elementary step CCHCCH$_2$O* + O* → CCHCCHO* + OH* on Ru(10$\bar{1}$1) / RPBE//rev-vdW-DF2 / activation barrier from the separately adsorbed reactants: 1.71 eV